Calculated properties

[rev-vdW-DF2//r2SCAN+rVV10] CoSi2(111) with Si–Co–Si trilayer termination and 8.2 I atoms nm⁻² adsorbed on the initially clean surface, reaction HI(g) → I(surface) + 1/2 H2(g), cell area 1.10 nm² (remark: not checked against measurements): coverage-averaged reaction energy, 0 → this coverage = -1.19 eV
[(RPA+rSE)@PBEsol//r2SCAN+rVV10] initially bare tetragonal SrTiO3(001), SrO-ended, after adsorbing 9.9 HBr per nm², reaction HBr(g) → HBr(surface, split or whole), 1.21 nm² cell (remark: not checked against measurements; a lower structure may exist; a rebuilt layer, which a real surface needn't reach; rSE may overbind here): coverage-averaged reaction energy, 0 → this coverage = -1.64 eV
[rev-vdW-DF2//r2SCAN+rVV10] structurally rearranged OH-functionalized amorphous Ta2O5 that has adsorbed 6.3 HCl molecules per square nanometer, reaction HCl(g) → HCl(surface, split or whole), cell area 1.27 nm² (remark: not checked against measurements; a rebuilt layer, which a real surface needn't reach; one patch of a glass that a learned potential made; the starting surface has a lower form): coverage-averaged reaction energy, 0 → this coverage = -0.79 eV, ΔE_r averaged over the coverage interval starting at 4.7 nm⁻² and ending at this coverage = -0.42 eV
[RPBE//r2SCAN+rVV10] Si0.5Ge0.5(100) with the buckled-dimer p(2×2) reconstruction, originally bare, with an adsorbed H density of 3.3 atoms nm⁻², reaction 1/2 H2(g) → H(surface), cell area 1.23 nm² (remark: r2SCAN+rVV10 missed its lab check on metals; one random arrangement of the alloy): coverage-averaged reaction energy, 0 → this coverage = -0.58 eV, ΔE_r averaged over the coverage interval starting at 1.6 nm⁻² and ending at this coverage = -0.61 eV
[RPBE//r2SCAN+rVV10] clean ZrN(100) surface after uptake of 1.2 O atoms/nm², reaction H2O(g) → O(surface) + H2(g), cell area 0.84 nm² (remark: not checked against measurements; a rebuilt layer, which a real surface needn't reach): coverage-averaged reaction energy, 0 → this coverage = -0.86 eV
[HSE06//r2SCAN+rVV10] α-quartz SiO2(0001) with 9.7 nm⁻² geminal silanols, after Cl substitution of 9.7 nm⁻² OH, reaction OH(surface) + HCl(g) → Cl(surface) + H2O(g), cell area 1.44 nm² (remark: not checked against measurements; a rebuilt layer, which a real surface needn't reach): coverage-averaged reaction energy, 0 → this coverage = 0.45 eV, ΔE_r averaged over the coverage interval starting at 6.3 nm⁻² and ending at this coverage = 0.46 eV
[HSE06//r2SCAN+rVV10] restructured pre-fluorinated monoclinic HfO2(-111) carrying F, following adsorption of 0.8 HF molecules per nm², reaction HF(g) → HF(surface, split or whole), cell area 1.31 nm² (remark: not checked against measurements; a rebuilt layer, which a real surface needn't reach): coverage-averaged reaction energy, 0 → this coverage = -0.90 eV
[r2SCAN+rVV10] rearranged form of bare monoclinic ZrO2(001), after replacing 0.9 O per nm² by S, reaction O(surface) + H2S(g) → S(surface) + H2O(g), 1.07 nm² cell (remark: not checked against measurements): coverage-averaged reaction energy, 0 → this coverage = -0.37 eV
[RPBE//r2SCAN+rVV10] initially clean rutile SnO2(110) with 4.7 O atoms per nm² each replaced by 2 Br atoms, reaction O(surface) + 2 HBr(g) → 2 Br(surface) + H2O(g), cell area 1.29 nm² (remark: not checked against measurements; sensitive to the slab's thickness): coverage-averaged reaction energy, 0 → this coverage = -0.44 eV, ΔE_r averaged over the coverage interval starting at 3.1 nm⁻² and ending at this coverage = 0.93 eV
[rev-vdW-DF2//r2SCAN+rVV10] S/Nb(110) with 6.5 S atoms nm⁻² adsorbed on the originally clean surface, reaction 1/2 S2(g) → S(surface), cell area 0.92 nm² (remark: r2SCAN+rVV10 missed its lab check): coverage-averaged reaction energy, 0 → this coverage = -3.86 eV, ΔE_r averaged over the coverage interval starting at 4.3 nm⁻² and ending at this coverage = -3.29 eV
[RPBE//r2SCAN+rVV10] diamond(111), with one H on each top C atom, after replacing 18.3 H per nm² by F, reaction H(surface) + HF(g) → F(surface) + H2(g), cell area 0.88 nm² (remark: r2SCAN+rVV10 missed its lab check on metals): coverage-averaged reaction energy, 0 → this coverage = 1.41 eV, ΔE_r averaged over the coverage interval starting at 13.7 nm⁻² and ending at this coverage = 1.93 eV
[r2SCAN+rVV10] O/Cl:Ge(100)-(2×1) (one Cl on every dimer atom, 3.1 O nm⁻²), reaction 1/2 O2(g) → O(surface), cell area 1.28 nm² (remark: this method missed its lab check on metals; a rebuilt layer, which a real surface needn't reach): coverage-averaged reaction energy, 0 → this coverage = -2.48 eV, ΔE_r averaged over the coverage interval starting at 1.6 nm⁻² and ending at this coverage = -2.35 eV
[rev-vdW-DF2//r2SCAN+rVV10] clean InP(110) surface after uptake of 12.2 Br atoms/nm², reaction Br(g) → Br(surface), cell area 1.47 nm² (remark: r2SCAN+rVV10 missed its lab check on metals; a rebuilt layer, which a real surface needn't reach): coverage-averaged reaction energy, 0 → this coverage = -2.52 eV
[RPBE//r2SCAN+rVV10] Cl/Co(0001) with 4.8 Cl atoms nm⁻² adsorbed on the originally clean surface, reaction 1/2 Cl2(g) → Cl(surface), cell area 0.63 nm² (remark: r2SCAN+rVV10 missed its lab check): coverage-averaged reaction energy, 0 → this coverage = -1.86 eV, ΔE_r averaged over the coverage interval starting at 1.6 nm⁻² and ending at this coverage = -1.84 eV
[RPBE//r2SCAN+rVV10] initially bare monoclinic WO3(001), after adsorbing 3.7 HCl per nm², reaction HCl(g) → HCl(surface, split or whole), 1.08 nm² cell (remark: not checked against measurements): coverage-averaged reaction energy, 0 → this coverage = 0.11 eV, ΔE_r averaged over the coverage interval starting at 2.8 nm⁻² and ending at this coverage = 0.30 eV
[RPBE//r2SCAN+rVV10] initially bare Au(111), after adsorbing 13.7 Cl per nm², reaction HCl(g) → Cl(surface) + 1/2 H2(g), 0.87 nm² cell (remark: r2SCAN+rVV10 missed its lab check; a rebuilt layer, which a real surface needn't reach): coverage-averaged reaction energy, 0 → this coverage = 0.56 eV
[r2SCAN+rVV10] initially clean rutile TiO2(110) with 5.2 O atoms per nm² each replaced by 2 Br atoms, reaction O(surface) + 2 HBr(g) → 2 Br(surface) + H2O(g), cell area 1.15 nm² (remark: not checked against measurements; a rebuilt layer, which a real surface needn't reach; sensitive to the slab's thickness): coverage-averaged reaction energy, 0 → this coverage = -0.56 eV, ΔE_r averaged over the coverage interval starting at 3.5 nm⁻² and ending at this coverage = 0.09 eV
[rev-vdW-DF2//r2SCAN+rVV10] initially bare Al(100), after adsorbing 6.3 I per nm², reaction 1/2 I2(g) → I(surface), 1.27 nm² cell (remark: r2SCAN+rVV10 missed its lab check; a rebuilt layer, which a real surface needn't reach): coverage-averaged reaction energy, 0 → this coverage = -1.49 eV, ΔE_r averaged over the coverage interval starting at 3.1 nm⁻² and ending at this coverage = -1.56 eV
[rev-vdW-DF2//r2SCAN+rVV10] NH2/NH3-terminated AlN(0001) (3:1, one ligand on every top Al) after HCl adsorption at 6.0 nm⁻², reaction HCl(g) → HCl(surface, split or whole), cell area 1.00 nm² (remark: not checked against measurements; the polar slab has an unscreened field): coverage-averaged reaction energy, 0 → this coverage = -1.34 eV, ΔE_r averaged over the coverage interval starting at 4.0 nm⁻² and ending at this coverage = -1.46 eV
[RPBE//r2SCAN+rVV10] initially bare Ag(100), after adsorbing 0.8 F per nm², reaction 1/2 F2(g) → F(surface), 1.33 nm² cell (remark: r2SCAN+rVV10 missed its lab check): coverage-averaged reaction energy, 0 → this coverage = -2.33 eV
[RPBE//r2SCAN+rVV10] rearranged form of bare β-Si3N4(0001), after adsorbing 9.3 Cl per nm², reaction Cl(g) → Cl(surface), 1.50 nm² cell (remark: not checked against measurements; a rebuilt layer, which a real surface needn't reach; its edge-sharing tetrahedra may be unusually reactive): coverage-averaged reaction energy, 0 → this coverage = -2.53 eV
[r2SCAN+rVV10] rearranged clean β-Ga2O3(010) + 10.2 adsorbed HCl per nm², reaction HCl(g) → HCl(surface, split or whole), cell area 1.37 nm² (remark: not checked against measurements; a rebuilt layer, which a real surface needn't reach): coverage-averaged reaction energy, 0 → this coverage = -1.61 eV, ΔE_r averaged over the coverage interval starting at 7.3 nm⁻² and ending at this coverage = -0.73 eV
[rev-vdW-DF2//r2SCAN+rVV10] rearranged form of bare C54-TiSi2(001), after adsorbing 0.6 O per nm², reaction O(g) → O(surface), 1.57 nm² cell (remark: not checked against measurements; a rebuilt layer, which a real surface needn't reach): coverage-averaged reaction energy, 0 → this coverage = -7.47 eV
[RPBE//r2SCAN+rVV10] Br/W(110) with 14.2 Br atoms nm⁻² adsorbed on the originally clean surface, reaction 1/2 Br2(g) → Br(surface), cell area 0.85 nm² (remark: r2SCAN+rVV10 missed its lab check; a rebuilt layer, which a real surface needn't reach): coverage-averaged reaction energy, 0 → this coverage = -0.96 eV, ΔE_r averaged over the coverage interval starting at 10.6 nm⁻² and ending at this coverage = 0.11 eV